First-principles data

| Formula | Space group | Theory | Crystal density [g cm⁻³] | Energy relative to the most stable decomposition products [meV per atom] | Cohesive energy [eV/atom] | DOS at the Fermi level [per eV per atom] |
|---|---|---|---|---|---|---|
| cubic OsIn31P32 | P-43m | r²SCAN+rVV10 | 4.87 | 45 | 3.50 | 0.14 |